Formula  Symmetry  Case  Functional  Remark  Result  measured
NaPb2Mn2V3O12  I-42d  -  r²SCAN+U  -  free path beyond which half of the heat is carried at 300 K by the Boltzmann equation in r2SCAN+U 27.5 nm; share of the heat-carrying phonons' scattering that is by four-phonon collisions at 300 K by the Boltzmann equation in r2SCAN+U 16.1 %  -
LiAlW4Si7N16  R3m  -  r2SCAN  -  formation energy -1.1 eV/atom  -
TlPbZrTaO6  R3m  (01-15) face  r2SCAN  perhaps lowered by a distortion  surface energy 0.9 J/m2  -
Bi2S3  Pnma  -  HSE06+D3  -  static dielectric constant 65  static permittivity = 100 (single crystal)
GaGe2Si4As  C2/m  -  r2SCAN  -  volume 21 Å³/atom  -
OsIrAl2  Fm-3m  spin-orbit: if heavy  Ziman's formula (on r²SCAN's electron-phonon coupling, with PBEsol's spin-orbit correction)  -  rise of the phonon-limited resistivity with temperature at 300 K in r2SCAN, with any correction for spin-orbit coupling 0.378 % per K  -
V3BN  Pnma  -  r2SCAN  -  bulk modulus 281 GPa  -
CsFeAlH6  P-3m1  (10-10) surface, no spin  r²SCAN+rVV10  -  surface energy 0.1 J/m2  -